First-principles data

Within LDA (VASP, on a learned potential's structure), Σ9(114) Cu with C_i at both GB sites 1 and 2 is found to have a segregation energy per defect of -0.257 eV and a boundary energy of 0.501 J/m².

Within PET-MAD (a learned potential), the Ru grain boundary on (11-21) with interstitial hole 3 occupied by S is found to have a segregation energy per defect of -0.0385 eV, a boundary energy of 0.651 J/m² and an excess volume of 0.705 Å.